We ran r2SCAN with semicore states on an O atom (bonded to 1 In, 1 Ga and 1 Zn at 1.82 to 2.13 Å) in amorphous InGaZnO4 of low density (4.75 g/cm³) (defect-free, quenched sample 7) (remark: such values missed their lab check; a learned potential made the glass) and found that its quadrupole coupling C_Q of ¹⁷O is 5.15 MHz.